Simulation summary

| Formula | Symmetry | System | Theory | Remark | Result |
|---|---|---|---|---|---|
| periclase (magnesium oxide) | - | B_{Mg}, uncharged, unpaired electrons: 1, B shifted off its ideal site, 1E20 defects per cm³ | r2SCAN + T-matrix and Boltzmann transport | this method missed its lab check; leaves out scattering by the defect's spin or reorientation | avg. phonon-defect relaxation rate 1/τ_def (f = 2 THz) 0.51 ns⁻¹; avg. phonon-defect relaxation rate 1/τ_def (f = 3 THz) 2.7 ns⁻¹; avg. phonon-defect relaxation rate 1/τ_def (f = 4 THz) 9.3 ns⁻¹; avg. phonon-defect relaxation rate 1/τ_def (f = 6 THz) 100 ns⁻¹; avg. phonon-defect relaxation rate 1/τ_def (f = 8 THz) 150 ns⁻¹; avg. phonon-defect relaxation rate 1/τ_def (f = 12 THz) 190 ns⁻¹ |
| wurtzite aluminum nitride | - | Co_{Al}, 1×10^20 uncharged defects per cm³, each with 4 unpaired electrons | HSE06 (partly with r2SCAN force constants) + T-matrix and Boltzmann transport | the same calculation in r2SCAN missed its lab check; leaves out scattering by the defect's spin or reorientation | avg. phonon-defect relaxation rate 1/τ_def (f = 2 THz) 0.40 ns⁻¹; avg. phonon-defect relaxation rate 1/τ_def (f = 3 THz) 3.2 ns⁻¹; avg. phonon-defect relaxation rate 1/τ_def (f = 4 THz) 30 ns⁻¹; avg. phonon-defect relaxation rate 1/τ_def (f = 6 THz) 130 ns⁻¹; avg. phonon-defect relaxation rate 1/τ_def (f = 8 THz) 73 ns⁻¹; avg. phonon-defect relaxation rate 1/τ_def (f = 12 THz) 71 ns⁻¹ |
| zinc-blende silicon carbide | - | Ga_{C}, N_defect = 1e20 cm^-3, charge state -1, free-carrier scattering omitted | r2SCAN + T-matrix and Boltzmann transport | this method missed its lab check on dopants that give free carriers; the defect's scattering is probably a little low | avg. phonon-defect relaxation rate 1/τ_def (f = 2 THz) 0.51 ns⁻¹; avg. phonon-defect relaxation rate 1/τ_def (f = 3 THz) 4.3 ns⁻¹; avg. phonon-defect relaxation rate 1/τ_def (f = 4 THz) 42 ns⁻¹; avg. phonon-defect relaxation rate 1/τ_def (f = 6 THz) 180 ns⁻¹; avg. phonon-defect relaxation rate 1/τ_def (f = 8 THz) 130 ns⁻¹; avg. phonon-defect relaxation rate 1/τ_def (f = 12 THz) 120 ns⁻¹ |
| rutile SnO2 | P42/mnm | B on Sn's site, charge -1, B relaxed off the site, like an interstitial beside a vacancy, no free-carrier scattering, 1e20 defects/cm³ | HSE06 (partly with r2SCAN force constants) + T-matrix and Boltzmann transport | the same calculation in r2SCAN missed its lab check on dopants that give free carriers; the defect's scattering is probably a little low | avg. phonon-defect relaxation rate 1/τ_def (f = 1.5 THz) 4.4 ns⁻¹; avg. phonon-defect relaxation rate 1/τ_def (f = 2 THz) 16 ns⁻¹; avg. phonon-defect relaxation rate 1/τ_def (f = 3 THz) 110 ns⁻¹; avg. phonon-defect relaxation rate 1/τ_def (f = 4 THz) 120 ns⁻¹; avg. phonon-defect relaxation rate 1/τ_def (f = 6 THz) 170 ns⁻¹; avg. phonon-defect relaxation rate 1/τ_def (f = 8 THz) 120 ns⁻¹ |
| alpha-gallium oxide | No. 167 | Sn_{Ga}, N_defect = 1e20 cm^-3, charge state +1, free-carrier scattering omitted | r2SCAN + T-matrix and Boltzmann transport | this method missed its lab check on dopants that give free carriers; the defect's scattering is probably a little low | avg. phonon-defect relaxation rate 1/τ_def (f = 1.5 THz) 0.24 ns⁻¹; avg. phonon-defect relaxation rate 1/τ_def (f = 2 THz) 0.88 ns⁻¹; avg. phonon-defect relaxation rate 1/τ_def (f = 3 THz) 8.0 ns⁻¹; avg. phonon-defect relaxation rate 1/τ_def (f = 4 THz) 37 ns⁻¹; avg. phonon-defect relaxation rate 1/τ_def (f = 6 THz) 23 ns⁻¹; avg. phonon-defect relaxation rate 1/τ_def (f = 8 THz) 54 ns⁻¹ |
| diamond (carbon) | - | Moᵢ, N_defect = 1E+20 cm-3, zero defect charge | PBEsol (partly with r2SCAN force constants) + T-matrix and Boltzmann transport | the same calculation in r2SCAN missed its lab check; from a small supercell, whose images affect the defect strongly | avg. phonon-defect relaxation rate 1/τ_def (f = 4 THz) 6.1 ns⁻¹; avg. phonon-defect relaxation rate 1/τ_def (f = 6 THz) 180 ns⁻¹; avg. phonon-defect relaxation rate 1/τ_def (f = 8 THz) 550 ns⁻¹; avg. phonon-defect relaxation rate 1/τ_def (f = 12 THz) 94 ns⁻¹; avg. phonon-defect relaxation rate 1/τ_def (f = 16 THz) 180 ns⁻¹; avg. phonon-defect relaxation rate 1/τ_def (f = 24 THz) 160 ns⁻¹ |
| diamond cubic Si | Fd-3m | F on Si's site, charge +1, F relaxed off the site, no free-carrier scattering, 1e20 defects/cm³ | r2SCAN + T-matrix and Boltzmann transport | this method missed its lab check on dopants that give free carriers; rough, as an atom is too loosely held to be harmonic | avg. phonon-defect relaxation rate 1/τ_def (f = 1 THz) 4.1 ns⁻¹; avg. phonon-defect relaxation rate 1/τ_def (f = 1.5 THz) 700 ns⁻¹; avg. phonon-defect relaxation rate 1/τ_def (f = 2 THz) 43 ns⁻¹; avg. phonon-defect relaxation rate 1/τ_def (f = 3 THz) 180 ns⁻¹; avg. phonon-defect relaxation rate 1/τ_def (f = 4 THz) 150 ns⁻¹; avg. phonon-defect relaxation rate 1/τ_def (f = 6 THz) 190 ns⁻¹ |
| germanium-I | - | Zr_{Ge}, charge q = 0, with off-site relaxation of Zr, n_def = 1×10²⁰ cm⁻³ | HSE06 (partly with r2SCAN force constants) + T-matrix and Boltzmann transport | the same calculation in r2SCAN missed its lab check; from a small supercell, whose images affect the defect strongly | avg. phonon-defect relaxation rate 1/τ_def (f = 0.5 THz) 0.13 ns⁻¹; avg. phonon-defect relaxation rate 1/τ_def (f = 1 THz) 2.8 ns⁻¹; avg. phonon-defect relaxation rate 1/τ_def (f = 1.5 THz) 35 ns⁻¹; avg. phonon-defect relaxation rate 1/τ_def (f = 2 THz) 140 ns⁻¹; avg. phonon-defect relaxation rate 1/τ_def (f = 3 THz) 75 ns⁻¹; avg. phonon-defect relaxation rate 1/τ_def (f = 4 THz) 53 ns⁻¹ |
| zinc-blende GaP | F-43m | Mo on Ga's site, charge -1, no free-carrier scattering, 1e20 defects/cm³ | PBEsol (partly with r2SCAN force constants) + T-matrix and Boltzmann transport | the same calculation in r2SCAN missed its lab check on dopants that give free carriers; the defect's scattering is probably a little low; from a small supercell, whose images affect the defect strongly | avg. phonon-defect relaxation rate 1/τ_def (f = 0.5 THz) 0.0039 ns⁻¹; avg. phonon-defect relaxation rate 1/τ_def (f = 1 THz) 0.060 ns⁻¹; avg. phonon-defect relaxation rate 1/τ_def (f = 1.5 THz) 0.41 ns⁻¹; avg. phonon-defect relaxation rate 1/τ_def (f = 2 THz) 4.3 ns⁻¹; avg. phonon-defect relaxation rate 1/τ_def (f = 3 THz) 38 ns⁻¹ |
| zinc-blende gallium arsenide | - | Ta_{Ga}, 1×10^20 uncharged defects per cm³, each with 2 unpaired electrons | r2SCAN + T-matrix and Boltzmann transport | this method missed its lab check; leaves out scattering by the defect's spin or reorientation | avg. phonon-defect relaxation rate 1/τ_def (f = 0.5 THz) 0.053 ns⁻¹; avg. phonon-defect relaxation rate 1/τ_def (f = 1 THz) 1.1 ns⁻¹; avg. phonon-defect relaxation rate 1/τ_def (f = 1.5 THz) 13 ns⁻¹; avg. phonon-defect relaxation rate 1/τ_def (f = 2 THz) 76 ns⁻¹; avg. phonon-defect relaxation rate 1/τ_def (f = 3 THz) 34 ns⁻¹; avg. phonon-defect relaxation rate 1/τ_def (f = 4 THz) 9.5 ns⁻¹ |
| α-alumina | No. 167 | Nb_{Al}, N_defect = 1e20 cm^-3, charge state +2, free-carrier scattering omitted | PBEsol (partly with r2SCAN force constants) + T-matrix and Boltzmann transport | the same calculation in r2SCAN missed its lab check on dopants that give free carriers; the defect's scattering is probably a little low | avg. phonon-defect relaxation rate 1/τ_def (f = 2 THz) 1.5 ns⁻¹; avg. phonon-defect relaxation rate 1/τ_def (f = 3 THz) 18 ns⁻¹; avg. phonon-defect relaxation rate 1/τ_def (f = 4 THz) 320 ns⁻¹; avg. phonon-defect relaxation rate 1/τ_def (f = 6 THz) 120 ns⁻¹; avg. phonon-defect relaxation rate 1/τ_def (f = 8 THz) 140 ns⁻¹; avg. phonon-defect relaxation rate 1/τ_def (f = 12 THz) 170 ns⁻¹ |
| cubic BAs | F-43m | C on B's site, neutral, 1 unpaired electron, 1e20 defects/cm³ | HSE06 (partly with r2SCAN force constants) + T-matrix and Boltzmann transport | the same calculation in r2SCAN missed its lab check; leaves out scattering by the defect's spin or reorientation; rough, as its electronic state depends on the k-points; the force constants are rough | avg. phonon-defect relaxation rate 1/τ_def (f = 1.5 THz) 0.12 ns⁻¹; avg. phonon-defect relaxation rate 1/τ_def (f = 2 THz) 0.41 ns⁻¹; avg. phonon-defect relaxation rate 1/τ_def (f = 3 THz) 2.7 ns⁻¹; avg. phonon-defect relaxation rate 1/τ_def (f = 4 THz) 14 ns⁻¹; avg. phonon-defect relaxation rate 1/τ_def (f = 6 THz) 33 ns⁻¹; avg. phonon-defect relaxation rate 1/τ_def (f = 8 THz) 32 ns⁻¹ |
| beta-Si3N4 | P63/m | Er on Si's site, charge -1, no free-carrier scattering, 1e20 defects/cm³ | HSE06 (partly with r2SCAN force constants) + T-matrix and Boltzmann transport | the same calculation in r2SCAN missed its lab check on dopants that give free carriers; the defect's scattering is probably a little low; this method makes the pure crystal's conductivity far too high | avg. phonon-defect relaxation rate 1/τ_def (f = 2 THz) 56 ns⁻¹; avg. phonon-defect relaxation rate 1/τ_def (f = 3 THz) 560 ns⁻¹; avg. phonon-defect relaxation rate 1/τ_def (f = 4 THz) 230 ns⁻¹; avg. phonon-defect relaxation rate 1/τ_def (f = 6 THz) 180 ns⁻¹; avg. phonon-defect relaxation rate 1/τ_def (f = 8 THz) 190 ns⁻¹; avg. phonon-defect relaxation rate 1/τ_def (f = 12 THz) 160 ns⁻¹ |
| wurtzite GaN | P63mc | As on N's site, neutral, 1e20 defects/cm³ | HSE06 (partly with r2SCAN force constants) + T-matrix and Boltzmann transport | the same calculation in r2SCAN missed its lab check | avg. phonon-defect relaxation rate 1/τ_def (f = 1 THz) 0.073 ns⁻¹; avg. phonon-defect relaxation rate 1/τ_def (f = 1.5 THz) 0.47 ns⁻¹; avg. phonon-defect relaxation rate 1/τ_def (f = 2 THz) 2.1 ns⁻¹; avg. phonon-defect relaxation rate 1/τ_def (f = 3 THz) 54 ns⁻¹; avg. phonon-defect relaxation rate 1/τ_def (f = 4 THz) 87 ns⁻¹; avg. phonon-defect relaxation rate 1/τ_def (f = 6 THz) 57 ns⁻¹ |
| ZnInGaO4 | R3m | Ti on In's site, ordered model, charge +1, no free-carrier scattering, 1e20 defects/cm³ | r2SCAN + T-matrix and Boltzmann transport | this method missed its lab check on dopants that give free carriers; the defect's scattering is probably a little low; the change in the bonds probably reaches beyond the atoms calculated; the real, disordered material conducts heat much less well | avg. phonon-defect relaxation rate 1/τ_def (f = 0.5 THz) 0.011 ns⁻¹; avg. phonon-defect relaxation rate 1/τ_def (f = 1 THz) 0.15 ns⁻¹; avg. phonon-defect relaxation rate 1/τ_def (f = 1.5 THz) 0.81 ns⁻¹; avg. phonon-defect relaxation rate 1/τ_def (f = 2 THz) 2.6 ns⁻¹; avg. phonon-defect relaxation rate 1/τ_def (f = 3 THz) 45 ns⁻¹; avg. phonon-defect relaxation rate 1/τ_def (f = 4 THz) 42 ns⁻¹ |
| monoclinic hafnium oxide | - | Mg_{Hf}, N_defect = 1e20 cm^-3, charge state -2, free-carrier scattering omitted | r2SCAN + T-matrix and Boltzmann transport | this method missed its lab check on dopants that give free carriers; the defect's scattering is probably a little low; the host's anharmonic force constants fit less well than usual | avg. phonon-defect relaxation rate 1/τ_def (f = 1.5 THz) 5.3 ns⁻¹; avg. phonon-defect relaxation rate 1/τ_def (f = 2 THz) 19 ns⁻¹; avg. phonon-defect relaxation rate 1/τ_def (f = 3 THz) 47 ns⁻¹; avg. phonon-defect relaxation rate 1/τ_def (f = 4 THz) 65 ns⁻¹; avg. phonon-defect relaxation rate 1/τ_def (f = 6 THz) 77 ns⁻¹; avg. phonon-defect relaxation rate 1/τ_def (f = 8 THz) 92 ns⁻¹ |
| cubic boron nitride | No. 216 | Pᵢ, N_defect = 1e20 cm^-3, charge state +3, free-carrier scattering omitted | PBEsol (partly with r2SCAN force constants) + T-matrix and Boltzmann transport | the same calculation in r2SCAN missed its lab check on dopants that give free carriers; the defect's scattering is probably a little low; from a small supercell, whose images affect the defect strongly | avg. phonon-defect relaxation rate 1/τ_def (f = 3 THz) 0.90 ns⁻¹; avg. phonon-defect relaxation rate 1/τ_def (f = 4 THz) 3.2 ns⁻¹; avg. phonon-defect relaxation rate 1/τ_def (f = 6 THz) 22 ns⁻¹; avg. phonon-defect relaxation rate 1/τ_def (f = 8 THz) 120 ns⁻¹; avg. phonon-defect relaxation rate 1/τ_def (f = 12 THz) 320 ns⁻¹; avg. phonon-defect relaxation rate 1/τ_def (f = 16 THz) 210 ns⁻¹ |
| bixbyite In2O3 | Ia-3 | Li on In's site, C2-symmetric In site, charge -2, no free-carrier scattering, 1e20 defects/cm³ | HSE06 (partly with r2SCAN force constants) + T-matrix and Boltzmann transport | the same calculation in r2SCAN missed its lab check on dopants that give free carriers; the defect's scattering is probably a little low; the change in the bonds probably reaches beyond the atoms calculated; rough, as an atom is too loosely held to be harmonic | avg. phonon-defect relaxation rate 1/τ_def (f = 0.5 THz) 0.16 ns⁻¹; avg. phonon-defect relaxation rate 1/τ_def (f = 1 THz) 2.7 ns⁻¹; avg. phonon-defect relaxation rate 1/τ_def (f = 1.5 THz) 16 ns⁻¹; avg. phonon-defect relaxation rate 1/τ_def (f = 2 THz) 51 ns⁻¹; avg. phonon-defect relaxation rate 1/τ_def (f = 3 THz) 62 ns⁻¹; avg. phonon-defect relaxation rate 1/τ_def (f = 4 THz) 89 ns⁻¹ |